Crystal	System	Method	Remark	Ru 3d5/2 binding energy (referenced to the Fermi level, calibrated to one measured line) [eV]	Ru 3d5/2 CLS relative to the substrate component [eV]
Ru(0001) surface with a 1/4 ML p(2×2) oxygen adlayer in hcp hollow sites	surface Ru atom (bonded to 9 Ru, and to C of the adsorbate; 1.2 Å below the adsorbate-free surface's top heavy atom) beside intact adsorbed CF3, surface concentration Γ = 0.99 nm⁻²	RPBE ΔSCF on r²SCAN+rVV10 geometries	its lab check passed, but had no case like this	279.61	-0.39